Computed values

Formula; Functional; Remark; Hopping diffusion barrier in the easiest direction [eV]
Co monomer on a monolayer of Ir strained pseudomorphically to Ru(0001); r2SCAN+rVV10; "not checked against measurements; the added element's arrangement is assumed"; 0.180
Ru monomer on Cu(111) with a quarter of the first-layer atoms replaced by Zn; r2SCAN+rVV10; "not checked against measurements; the added element's arrangement is assumed"; 0.190
Mo monomer on W(110) with a quarter of the first-layer atoms replaced by Al; PBEsol; "not checked against measurements; the added element's arrangement is assumed"; 1.606